Li-Ag compound LiAg in No. 123 | r²SCAN+D4 | D(E) averaged from about 0.4 eV below to about 0.4 eV above EF 0.253 states/eV per atom
zinc-blende AlP in F-43m, -1.6% biaxial strain in the (110) plane | GFN1-xTB (tight binding) (remark: without LO-TO splitting) | highest optical phonon frequency at Γ 390 cm-1 [lab value: unstrained AlP (sphalerite, F-43m): zone-centre TO phonon 439 cm⁻¹ (298 K)]